Calculated properties

Crystal	Symmetry	System	Method	Result	expt.
hexagonal nickel carbodiimide	P-6m2	at 16 gigapascals	r2SCAN	highest zone-centre vibration of the computed cell 2269 cm⁻¹; largest spin moment on one atom 1.469 μB	-
orthorhombic intermetallic Ta3Ru4Cu	Pmmm	under uniaxial strain of +3% in the [001] direction	PBEsol	density of states within about 0.2 eV of the Fermi level 0.368 states/eV per atom; energy relative to the unstrained cell 9.269 meV/atom; uniaxial stress, positive in tension 6.876 GPa	-
tetragonal yttrium silver sulfide YAgS2	P-421m	-	r2SCAN+rVV10	theoretical band gap 1.59 eV	-
orthorhombic Ta4GeSn3	Cmmm	-	HSE06	lowest optical phonon at the zone centre (negative if imaginary) -59.50 cm⁻¹	-
cubic SnSTe	F-43m	-	r2SCAN	formation energy -0.30 eV per atom	-
B1 potassium chloride	-	-	GLLB-SC	hole mass (harmonic mean over directions) 2.000 m_e	-
2H-TaS2	P63/mmc	+3% uniaxial strain along [1-100], other dimensions held	r2SCAN	density of states within about 0.2 eV of the Fermi level 0.801 states/eV per atom	-
tetragonal NaAgCdGeSe4	I-4	under uniaxial strain of +0.5% in the [100] direction	GW (G0W0 from HSE06)	theoretical band gap 2.22 eV	-
trigonal Cd3PbS3Te	P3m1	-	PBEsol	mean electron effective mass 0.21 electron masses	-
SrInClBr2	P21/m	+2.4% biaxial strain in the (001) plane	r2SCAN	static dielectric constant 10.9	-
hexagonal TiNbSiC	P-6m2	constrained to the TiNbGaC lattice	LDA	density of states within about 0.2 eV of the Fermi level 0.479 states/eV per atom	-
zincblende cadmium sulphide	-	-	HSE06	theoretical band gap 2.11 eV	band gap 2.42 eV (sphalerite, 298 K)